Calculated properties

crystal, space group, system, functional, remark, result
activated complex in the gas-phase protolytic reaction between B(CH₃)₃ and CH₃CH₂OH that yields B(CH₃)₂(OCH₂CH₃) and CH₄, -, singlet path, ωB97X-D3(BJ), -, B···C separation in the bond undergoing cleavage 1.82 Å; B-C Mayer bond order (breaking bond) 0.73; H···O separation in the bond undergoing cleavage 1.23 Å; H-O Mayer bond order (breaking bond) 0.42; interatomic distance R(B-O) of the incipient bond 1.61 Å; Mayer bond index for the forming B-O bond 0.69
CH3CH(CH2)CH3 adsorbed on Al-terminated θ-CuAl2(001) precovered with 8.2 N per nm², -, 1.46 nm² cell, r2SCAN+rVV10//rev-vdW-DF2, "the same calculation in rev-vdW-DF2 missed its lab check on clean surfaces; the surface itself rearranges; the layer rearranges into a higher form than its reference, and a lower one may exist; the layer has a lower arrangement that the search missed; the search may have missed a lower arrangement of the layer; may include a further rebuilding of the surface", E_form using CH₄ gas and H₂ gas as references 2.02 eV; ΔE_ads relative to the clean surface (positive = weaker adsorption) -0.27 eV
Ge-Ge bond scission of the native-oxide-covered Ge model cluster Ge(OGeH₃)₂(GeH₃)-GeH₃ by HF₂⁻ in water, -, "3 further explicit waters, etchant at 1 mol/L, direct path with no adduct", ωB97M-V/C-PCM//B3LYP-D4, this method missed its lab check; ωB97M-V's barriers for Ge and SiGe are far above those from measured etch rates, Gibbs free energy barrier at 25 °C (largest rise from the reactants or any preceding minimum) 114.9 kJ/mol; common logarithm of the transition-state theory (TST) rate per bond per second in 1 molar etchant at 25 °C -7.3
sapphire (aluminium oxide), -, "pair made of a magnesium substitutional on aluminum and a nitrogen substitutional on oxygen, charge 0, spin 1, about C1 symmetry, nucleus: O with 4 Al at 1.85 to 2.01 Å, 2.63 Å from the atom with the most spin", HSE06, -, Np↑ − Np↓ in the atom's PAW sphere 0.040 electrons
"one N atom on suspended monolayer hexagonal BN with a single B vacancy, its 3 rim atoms substituted with O", -, -, r2SCAN+rVV10, barely checked against measurements; bonds of the sheet break open; a lower state that displaces an atom of the sheet isn't counted, E_ads(½ N₂) at the deepest site 4.35 eV; lowest-energy-site energy relative to adsorption on the pristine layer -0.25 eV
(111)-oriented silicon with hydrogen surface termination outside the reaction site, -, "band of the Si-H stretch of SiH bonded to three Si (one mode per cell) at the reacting site after the step BH3(g) → BH2* + H* (at two neighbouring top atoms (bare Si and bare Si)), 1.2 nm² cell", rev-vdW-DF2, the product may have lower forms, average bond length for the stretching mode 1.508 Å
ordered In₀.₇₅Al₀.₂₅As, #215, "beryllium substitutional on indium, an ordered alloy", HSE06, not checked against measurements, highest stable charge q 0.00 e; lower end of the stable charge-state range -1 e
amorphous HfO₂ layer between (001)-oriented TaN electrodes with an additional 4.8 oxygen atoms per square nanometre, -, N atom (bonded to 5 Ta at 2.10 to 2.23 Å; 3.1 Å from the defect's centre; in the electrode's outer plane) at Si on Hf's site (3.0 Å into the amorphous HfO2 from the electrode's outer plane) in a stack, LAK ΔSCF on r2SCAN geometries, "atoms' shifts narrowly missed their lab check; one small model of the interface; the stack has a lower, rebuilt form; includes a wider rearrangement of the stack", "N 1s BE (vs. EF, calibrated to one measured line) 397.65 eV; N 1s BE shift vs. the mean BE inside the defect-free electrode -0.32 eV"
interfacial Mg at coincident Ru(0001)/3C-SiC(111) (Si-terminated), -, "substituting on the most open Ru site, one solute atom per 0.76 nm², matched at 4:3 surface cells, rotated by 30°, SiC strained by 1.4% and 1.4%", r²SCAN, "not checked against measurements; an idealized interface, with no sites tried inside the SiC", E_seg relative to a substitutional site in bulk Ru (negative if bound) -1.19 eV
Si₀.₅Ge₀.₅(100)-2×1 with one Cl saturating the dangling bond of each dimer atom, -, "etch step (*Si)GeCl3 → *SiCl + GeCl2(g) (GeCl2 leaving; once the site has reacted with 2 Cl2), at the Ge that starts bonded to Cl at 2.18, Cl at 2.18, Cl at 2.20, Cl at 2.77 and Si at 2.53 Å, whose 2.18 Å bond breaks, whose 2.53 Å bond breaks, 1.22 nm² cell", r2SCAN+rVV10, includes the strain of a crowded layer; may include the relief of strain in an etched pit; one random arrangement of the alloy; other bonds change too, zero-point correction to the reaction energy to the separated products -0.03 eV
tantalum(III) nitride, #187, "vacancy-mediated tin diffusion, on N's site, paired with a vacancy of N", PBEsol on r2SCAN geometries, not checked against measurements; a structure wasn't relaxed in its final electronic state; activation energies built on it missed their lab check, "migration barrier within the (001) plane 4.34 eV; upper-bound activation energy for migration in three dimensions 5.70 eV; peak energy of the highest impurity–vacancy exchange step, measured from the most strongly bound impurity–vacancy pair 3.60 eV"
molybdenum monocarbide, #187, "Au impurity, rich limits set by the pure elements or spontaneous vacancies, ignoring other compounds", optB86b-vdW on r2SCAN geometries, the same calculation in r2SCAN missed its lab check; this route is in doubt, "equilibrium activation energy for diffusion by the C vacancy mechanism, relative to its most stable site (Mo-rich limit) 6.96 eV; equilibrium activation energy for diffusion by the C vacancy mechanism, relative to its most stable site (C-rich limit) 8.31 eV"
am-InGaZnO₄ with a surface OH concentration of 6.9 per nm², -, "Ga atom (in CH3Ga; bonded to C, and to 3 O of the surface) of the adsorbed product of the step O-H* + O-GaMe2* → (O)2GaMe* + CH4 (earlier: GaMe3 binds at O-H and loses Me as CH4), coverage 0.86 per nm²", r2SCAN+rVV10, "one small patch, and a learned potential made the glass; the surface is metastable, as it has a lower form; the product may have lower forms", height above the topmost non-hydrogen atom of the adsorbate-free surface -0.6 Å
tungsten hemicarbide, #162, "interstitial chlorine (Clᵢ) diffusion, in the fastest direction, within the (001) plane, under 1 bar of Cl2, as if the solution stayed dilute and no compound formed", r2SCAN+rVV10 + harmonic transition-state theory on rescaled r2SCAN geometries and vibrations, not checked against measurements; reaching this path from the most stable site may cost more, log₁₀ of the permeability Φ (atoms m⁻¹ s⁻¹) at 100 °C -69.4; log₁₀ of the permeability Φ (atoms m⁻¹ s⁻¹) at 400 °C -30.9; log₁₀ of the permeability Φ (atoms m⁻¹ s⁻¹) at 800 °C -13.0
monoclinic HfO2, P21/c, "interstitial Ta, in its lowest form at each charge", DD-r2SCAN, not checked against measurements, (+1/0) charge transition level above the VBM 5.10 eV; pressure coefficient of ε(+1/0) − EV 1 meV/GPa; d[EC − ε(+1/0)]/dP 7 meV/GPa
interstitial O atom close to the interface of amorphous HfO₂ with single-layer MoS₂, -, "0.4 Å into the monolayer MoS2 from interface 1, bonded to 3 Hf at charge +1, bonded to 3 Hf at charge -2", r2SCAN+rVV10, one site in one model; includes a wider rearrangement of the stack; the defect moves or rebonds away from this site; not converged with the cell's size; its depth differs with its charge; the same calculation in HSE06 missed its lab check, "effective correlation energy U (negative for negative-U behavior), charge state 0 3.20 eV; effective correlation energy U (negative for negative-U behavior), charge state -1 -1.86 eV"
amorphous In-Ga-Zn oxide (In:Ga:Zn = 2:1:1), -, "O atom (bonded to 2 In, 1 Ga and 1 Zn; 3.87 Å from the defect) at an O vacancy with one H 2.1 Å away (charge -1; as H on metal; the missing O was bonded to 2 In and 1 Ga; the metals nearest to the vacant site are Ga at 1.5 Å, In at 1.7 Å, In at 2.3 Å, Ga at 3.8 Å and In at 3.9 Å)", LAK on r2SCAN geometries, "such values missed their lab check; a learned potential made the glass; metals trap two of the electrons, and in HSE06 such forms are almost never as stable as charge +1", ¹⁷O quadrupole coupling C_Q (eQV_zz/h) 2.07 MHz
gaseous Ni(CO)2(CNMe), -, name: dicarbonyl(methyl isocyanide)nickel, binary-encounter-Bethe (BEB) theory on G0W0 levels//ωB97X-D3(BJ), not checked against measurements, total electron-impact ionization cross section at 50 eV 15.5 Å²; total electron-impact ionization cross section at 70 eV 17.1 Å²; total electron-impact ionization cross section at 100 eV 17.5 Å²; total electron-impact ionization cross section at 200 eV 15.3 Å²; total electron-impact ionization cross section at 500 eV 9.94 Å²; total electron-impact ionization cross section at 1000 eV 6.32 Å²
zinc telluride, #216, scandium substitutional on zinc, HSE06, this method missed its lab check, highest stable charge q 1 e; lower end of the stable charge-state range 0.00 e
reaction Al(CH3CH(CH2)CH3)2(dmap)* → Al(CH3CH(CH2)CH3)(dmap)* + CH3CH(CH2)CH3* on Al-terminated Ni2Al3(10-11), -, dmap: 1-dimethylamino-2-propoxide, optB88-vdW//rev-vdW-DF2, the same calculation in rev-vdW-DF2 missed its lab check, "barrier height from the adsorbed reactant to the transition state 0.46 eV; apparent activation barrier, referenced to the gas-phase reactant -1.70 eV"
"I-substituted 2H-WS₂ (P63/mmc, 2.08% of S replaced, N_I = 7.7×10²⁰ cm⁻³)", -, "bulk layered crystal, periodic array of neutral dopants, at the undoped r2SCAN+rVV10 lattice", r2SCAN+rVV10, not checked against measurements, average relative change in lattice parameter for an unconstrained cell 0.411 %; lattice strain parallel to c on releasing the cell constraint 0.995 %; strain ⊥ c expected on cell optimisation 0.119 %; linear lattice strain per unit dopant concentration 5.36 Å3; theoretical lattice-strain contribution to the doping-induced band gap change 0.050 eV
Ta(110) with 0.8 Cl per nm² on its terrace, -, "etch step *TaO + *Cl → TaOCl(g) (the Ta is an adatom, and takes Cl from the terrace), 1.23 nm² cell", r2SCAN+rVV10, not checked against measurements, "forward activation energy, relative to the initial state (IS) 0.42 eV; reverse barrier height referenced to the adsorbed products 0.34 eV"
h-boron nitride, #194, "silicon substitutional on boron, at the measured lattice, charge 0, spin 1/2, about C3v symmetry, nucleus: B with 3 N at 1.45 Å, 4.05 Å from the atom with the most spin, mean of 3 alike", HSE06, in a test radical the isotropic part was over 25% off the all-electron value, A(¹¹B) principal value (smallest in magnitude) -0.53 MHz; intermediate-magnitude principal value of the ¹¹B hyperfine tensor -0.59 MHz; largest-magnitude principal value of A(¹¹B) 0.82 MHz; core spin-polarisation contribution to the ¹¹B Fermi contact term 0.05 MHz
GaN (space group P6_3mc) doped with 6.1×10²⁰ cm⁻³ of Sn replacing 1.39% of the N atoms, -, "periodic array of neutral dopants, at the undoped r2SCAN lattice, no spin-orbit coupling", TASK on r2SCAN geometries, not checked against measurements, "theoretical mean energy of the majority-spin in-gap impurity band above the valence band maximum 1.30 eV; theoretical energy of the in-gap impurity band bottom in the majority-spin channel with respect to the valence band edge 1.24 eV; theoretical upper edge of the majority-spin impurity band in the gap, measured from the valence band maximum 1.37 eV; electron filling of the in-gap majority-spin dopant band 100 %; Sn contribution to the majority-spin impurity band in the band gap 34 %; contribution of the atoms neighboring Sn to the majority-spin in-gap impurity band 22 %"